{"compound": "TiSi", "space_group": "Pnma", "system": "0.2 at.% excess Ti", "method": "r²SCAN + dilute-defect thermodynamics", "remark": "this method missed its lab check on diffusion in compounds", "effective activation energy of Si vacancy diffusion along the c axis at 300 °C (formation + migration) [eV]": 3.60, "effective activation energy of Ti vacancy diffusion along the c axis at 300 °C (formation + migration) [eV]": 7.46, "effective diffusion activation energy parallel to c at 300 °C, divacancy mechanism, including formation and migration terms [eV]": 5.80, "effective diffusion activation energy, interstitial Si, c direction, 300 °C, including formation and migration contributions [eV]": 7.57}
{"compound": "Rh2Si", "space_group": "Pnma", "system": "0.2 atomic percent excess rhodium", "method": "RPBE + dilute-defect thermodynamics", "remark": "the same calculation in r2SCAN missed its lab check on diffusion in compounds; a lower path may exist", "apparent activation energy of b-axis diffusion at 300 °C, Si vacancy mechanism, formation plus migration [eV]": 3.17, "total effective activation energy Q_b for diffusion parallel to the b axis by the Rh antisite/vacancy defect pair at 300 °C, sum of formation and migration terms [eV]": 2.66, "effective activation energy for divacancy-mediated diffusion along the b axis at 300 °C (formation + migration) [eV]": 3.11}
{"compound": "palladium monosilicide", "space_group": "Pnma", "system": "0.2 atomic percent excess palladium", "method": "RPBE + dilute-defect thermodynamics", "remark": "the same calculation in r2SCAN missed its lab check on diffusion in compounds", "effective activation energy of Si vacancy diffusion along the c axis at 300 °C (formation + migration) [eV]": 1.02, "effective diffusion activation energy, interstitial Pd, c direction, 300 °C, including formation and migration contributions [eV]": 2.57, "effective diffusion activation energy, interstitial Si, c direction, 300 °C, including formation and migration contributions [eV]": 3.68}
{"compound": "titanium disilicide", "space_group": "Fddd", "system": "0.2 at.% excess Si, axis setting a < b < c", "method": "r²SCAN + dilute-defect thermodynamics", "remark": "this method missed its lab check on diffusion in compounds", "apparent activation energy of b-axis diffusion at 300 °C, Si vacancy mechanism, formation plus migration [eV]": 3.94, "apparent activation energy of b-axis diffusion at 300 °C, Ti vacancy mechanism, formation plus migration [eV]": 4.30, "apparent activation energy for b-axis diffusion at 300 °C, Si interstitial mechanism, formation plus migration [eV]": 1.66, "apparent activation energy for b-axis diffusion at 300 °C, Ti interstitial mechanism, formation plus migration [eV]": 7.03}
{"compound": "RhSi", "space_group": "Pnma", "system": "0.2 at.% excess Rh", "method": "PBEsol + dilute-defect thermodynamics", "remark": "the same calculation in r2SCAN missed its lab check on diffusion in compounds", "apparent activation energy for a-axis diffusion by the Si vacancy mechanism at 300 °C, vacancy formation plus migration [eV]": 2.46}
{"compound": "calcium monosilicide", "space_group": "Cmcm", "system": "0.2 atomic percent excess silicon", "method": "r²SCAN + dilute-defect thermodynamics", "remark": "this method missed its lab check on diffusion in compounds; a lower path may exist; uses lower magnetic states in which it wasn't relaxed", "apparent activation energy of b-axis diffusion at 300 °C, Si vacancy mechanism, formation plus migration [eV]": 6.13, "total effective activation energy Q_b for diffusion parallel to the b axis by the Ca antisite/vacancy defect pair at 300 °C, sum of formation and migration terms [eV]": 10.14, "total effective activation energy Q_b for diffusion parallel to the b axis by the Si antisite/vacancy defect pair at 300 °C, sum of formation and migration terms [eV]": 0.99, "effective activation energy for divacancy-mediated diffusion along the b axis at 300 °C (formation + migration) [eV]": 4.68, "apparent activation energy for b-axis diffusion at 300 °C, Ca interstitial mechanism, formation plus migration [eV]": 6.46, "apparent activation energy for b-axis diffusion at 300 °C, Si interstitial mechanism, formation plus migration [eV]": 2.17}
{"compound": "dizirconium silicide", "space_group": "I4/mcm", "system": "0.2 atomic percent excess silicon", "method": "r²SCAN + dilute-defect thermodynamics", "remark": "this method missed its lab check on diffusion in compounds", "effective activation energy of Si vacancy diffusion along the c axis at 300 °C (formation + migration) [eV]": 5.79, "effective activation energy of Zr vacancy diffusion along the c axis at 300 °C (formation + migration) [eV]": 4.74, "E_a = E_f + E_m for diffusion along [001] mediated by Zr antisite-vacancy pairs at 300 °C, effective value [eV]": 11.82, "effective diffusion activation energy parallel to c at 300 °C, divacancy mechanism, including formation and migration terms [eV]": 7.55, "effective diffusion activation energy, interstitial Si, c direction, 300 °C, including formation and migration contributions [eV]": 2.74, "effective diffusion activation energy, interstitial Zr, c direction, 300 °C, including formation and migration contributions [eV]": 7.68}
{"compound": "YSi", "space_group": "Cmcm", "system": "0.2 at.% excess Si", "method": "RPBE + dilute-defect thermodynamics", "remark": "the same calculation in r2SCAN missed its lab check on diffusion in compounds", "effective activation energy of Si vacancy diffusion along the c axis at 300 °C (formation + migration) [eV]": 4.00, "effective activation energy of Y vacancy diffusion along the c axis at 300 °C (formation + migration) [eV]": 2.71, "E_a = E_f + E_m for diffusion along [001] mediated by Y antisite-vacancy pairs at 300 °C, effective value [eV]": 10.95, "effective diffusion activation energy, interstitial Y, c direction, 300 °C, including formation and migration contributions [eV]": 8.78}
{"compound": "tantalum disilicide", "space_group": "P6222", "system": "0.2 atomic percent excess silicon", "method": "r²SCAN + dilute-defect thermodynamics", "remark": "this method missed its lab check on diffusion in compounds", "effective activation energy for Si-vacancy-mediated diffusion in the basal plane at 300 °C (formation + migration) [eV]": 3.49, "E_a = E_f + E_m for diffusion in the ab plane mediated by Ta antisite-vacancy pairs at 300 °C, effective value [eV]": 10.45, "Q_eff (E_f + E_m) for diffusion via Si interstitials, ⊥ c, 300 °C [eV]": 3.66}
{"compound": "pentatungsten trisilicide", "space_group": "I4/mcm", "system": "0.2 atomic percent excess silicon", "method": "r²SCAN + dilute-defect thermodynamics", "remark": "this method missed its lab check on diffusion in compounds; a lower path may exist", "effective activation energy for Si-vacancy-mediated diffusion in the basal plane at 300 °C (formation + migration) [eV]": 7.40, "E_a = E_f + E_m for diffusion in the ab plane mediated by Si antisite-vacancy pairs at 300 °C, effective value [eV]": 4.86, "E_a = E_f + E_m for diffusion in the ab plane mediated by W antisite-vacancy pairs at 300 °C, effective value [eV]": 8.75, "Q_eff (E_f + E_m) for diffusion via W interstitials, ⊥ c, 300 °C [eV]": 7.76}
{"compound": "hafnium monosilicide", "space_group": "Pnma", "system": "0.2 atomic percent excess hafnium", "method": "r²SCAN + dilute-defect thermodynamics", "remark": "this method missed its lab check on diffusion in compounds", "apparent activation energy for a-axis diffusion by the Si vacancy mechanism at 300 °C, vacancy formation plus migration [eV]": 3.79, "effective activation energy for diffusion along a via the Hf antisite-vacancy pair at 300 °C (formation + migration) [eV]": 3.54, "effective activation energy for Si interstitial-mediated diffusion along the a axis at 300 °C (formation + migration) [eV]": 8.02}